Calculated properties

With HISS, we obtain for a Si vacancy near the interface of SiO2 on Si(111) (1.9 Å into the Si from interface 1, at a site bonded to 4 Si) (remark: one site in one model; a nearby site is lower; a lower state of another sort isn't counted; the same calculation in HSE06 missed its lab check) a +1/0 CTL with respect to the VBM of Si of 0.54 eV.
Calculations on interstitial H near the Si(111)/Si$_3$N$_4$ interface (on the a-Si$_3$N$_4$ side, 0.6 Å from interface 1, bonds: 1 N at charge +1, 1 Si at charge -1) with TASK (remark: one site in one model; one charge is only metastable; its rebonding leaves an atom further out short of a bond; the same calculation in HSE06 missed its lab check) yield a +1/0 CTL with respect to the VBM of Si of 1.15 eV.
With r²SCAN, we obtain for the N_Si point defect near the Si$_4$O$_5$N$_2$/Si(001) interface (3.9 angstroms inside the silicon from interface 1) (remark: one site in one model; the same calculation in HSE06 missed its lab check) a 0/-1 CTL with respect to the VBM of Si of 0.68 eV.
With HISS, we obtain for a near-interface O vacancy complexed with 2 H atoms at HfO$_2$/Si(001) (1.1 Å deep in a-HfO$_2$ from interface 1 (top (001) surface of Si)) (remark: one site in one model; one charge is only metastable; the same calculation in HSE06 missed its lab check) a +2/+1 CTL with respect to the VBM of Si of 2.11 eV.
Calculations on an O vacancy near the interface of HfO$_2$ on SiO$_2$ on Si(110) (0.3 Å into a-SiO$_2$ from interface 2 (first SiO$_2$-HfO$_2$ interface), site bonded to 1 Hf and 1 Si) with TASK (remark: one site in one model; a metastable level in HSE06; includes a wider rearrangement of the stack; the same calculation in HSE06 missed its lab check) yield a +1/0 CTL with respect to the VBM of Si of 0.06 eV.
With HSE, we obtain for a Si vacancy near the interface of Si2N2O on Si(001) (3.5 Å into the Si from interface 2, at a site bonded to 4 Si) (remark: one site in one model; includes a wider rearrangement of the stack; the carrier is trapped on other atoms nearby; this method missed its lab check) a -1/-2 CTL with respect to the VBM of Si of 0.97 eV, an E$_c$ − E(-1/-2), Si of 0.15 eV, a -1/-2 trap level above the valence band edge of amorphous Si$_2$N$_2$O of 2.77 eV and a (-1/-2) charge transition level below the CBM of amorphous Si$_2$N$_2$O of 2.24 eV.
Calculations on an O vacancy near the interface of Hf$_{0.5}$Zr$_{0.5}$O$_2$ on SiO$_2$ on Si(001) (0.1 Å into the amorphous SiO2 from interface 2, the first interface of SiO2 with Hf0.5Zr0.5O2, at a site bonded to 1 Hf + 1 Si + 1 Zr) with TASK (remark: one site in one model; one charge is only metastable; the same calculation in HSE06 missed its lab check) yield a +1/0 CTL with respect to the VBM of Si of 1.06 eV.
Calculations on interstitial H near the Si(001)/Al$_2$O$_3$ interface (0.8 Å into the Si from interface 1, the upper (001) face of Si against Al2O3, bonded to 1 O at charge +1, bonded to 1 Si at charge -1) with HISS (remark: one site in one model; one charge is only metastable; its rebonding leaves an atom further out short of a bond; its depth differs with its charge; the same calculation in HSE06 missed its lab check) yield a +1/-1 CTL with respect to the VBM of Si of 1.55 eV.